Computed values

At the transition-state theory on rev-vdW-DF2//r2SCAN+rVV10 (no better than guessing on published processes) level, the initial uptake of Hf(NO3)4 with no inhibitor on bare W(110) vs. amorphous Si$_3$N$_4$ (4.3 nm⁻² NH$_2$, 4.3 nm⁻² NH) (precursor partial pressure 10 Pa) (remark: this method missed its lab check on sticking probabilities; first steps on ideal surfaces, not a film's selectivity; one patch of a glass that a learned potential made; the slab has a lower form; this approach missed its lab check on selectivity; uptake on Si3N4 may be too high; uptake on W(110) may be too high) shows a log10 of the W(110)/Si$_3$N$_4$ uptake rate ratio at 250 °C of 2.7 and a log10 of the W(110)/Si$_3$N$_4$ uptake rate ratio at 350 °C of 3.4.